crystal & symmetry & functional & remark & highest zone-center phonon frequency [cm⁻¹] \\
\hline
Cu$_2$InCd$_3$Mg$_2$ & C222 & SevenNet-l3i5 (machine-learned potential) & doubtful: it relaxed to a cell whose proportions differ from the given one's by over 8%; without LO-TO splitting & 252 \\